With r²SCAN, we obtain for Al3PdSr [No. 62] a σ_abs/V for a small spherical nanoparticle in water at λ = 400–700 nm of 16 μm²/μm³ and a σ_abs/V for a small spherical nanoparticle in water at λ = 700–1350 nm of 6.4 μm²/μm³. Calculations on SnBi2Ag3Se6 [No. 12] with r²SCAN yield a CIE 1976 lightness of 78, an a* value of -3, a color parameter b* of -5 and a chroma in the CIE L*a*b* colour space of 5. With r²SCAN, we obtain for Bi2SnRh3 [No. 63] a N(EF) with SOC of 0.50 per eV per atom. With r²SCAN+U, we obtain for Cs2Mo3O19P5 [No. 11] an average Bader volume of Cs of 37.7 Å^3, an average Bader volume of Mo of 11.4 Å^3, an average Bader volume of P of 2.8 Å^3 and an average Bader volume of O of 16.3 Å^3. Calculations on Ba2CaF6 [Immm] with r²SCAN yield a principal component of the electric field gradient at the barium site of -3.14 ×10²¹ V/m², an EFG asymmetry (Ba) of 0.22, an absolute value of the nuclear quadrupole coupling constant of barium of 17.9 MHz, a highest Ba NQR frequency of 9.03 MHz, a principal component of the electric field gradient at the calcium site of -1.17 ×10²¹ V/m² and an EFG asymmetry (Ca) of 0.28. With r²SCAN, we obtain for NaZnHP2O7 [P-1] a hole effective mass at 10° from the a axis of 2.1 m0, a hole effective mass mh* at 16° from [001] of 14 m0 and a hole mass 5° off the (010) normal of 36 m0. With r²SCAN, we obtain for Pd2Pt2Au3 [C2/m] a mean imaginary part of the interband dielectric function from 800 to 2500 nm of 65. Calculations on Sr2O5S [No. 12] with r²SCAN yield a computed minimum direct energy gap of 3.60 eV.